| formula | space group | case | theory | computed band gap [eV] | observed |
|---|---|---|---|---|---|
| MnNiCl4 | Cmmm, no. 65 | [001]–[010] shear strain: +1.5% | HSE06 | 2.8 | - |
| Ba4Zr2SnPbO12 | I4/mmm | +3.38% shear strain between [110] and [001] | r²SCAN | 1.8 | - |
| ordered Ga0.625Al0.375Se | P3m1, no. 156 | - | r2SCAN+D3(BJ) | 1.4 | - |
| rutile TiO2 | - | -1.2% [001] uniaxial strain | GW (G₀W₀@PBE) | 3.1 | unstrained TiO2 (rutile, P42/mnm): band gap 3.0 eV (bulk) |
| VF2 | P42/mnm | -1% biaxial strain in the (001) plane | PBE | 0.8 | - |
| Fe | I4/mmm, no. 139 | (001) plane strained biaxially by +2% | SCAN | 0.0 | unstrained Fe (phase not stated): band gap 0 eV (a metal, no gap) |
| Ge2ZrSnO6 | R3m, no. 160 | - | GW (G₀W₀@PBE) | 4.0 | - |
| CdNiS2 | R3m, no. 160 | - | PW91 | 0.0 | - |
| ordered Mg0.5Cd0.25Zn0.25O | P3m1, no. 156 | [1-100]–[0001] shear strain: +4.5% | PBE | 1.0 | - |
| ordered Zn0.5Cd0.5SnO2 | P4mm, no. 99 | - | PBE | 0.8 | - |
| ordered PbZr0.5Ti0.5O3 | Amm2, no. 38 | - | B3LYP | 3.9 | - |
| MgSiN2 | P3m1, no. 156 | - | GW (G₀W₀@PBE) | 3.2 | MgSiN2 (Pna21): band gap 5.6 eV (X-ray emission and absorption) |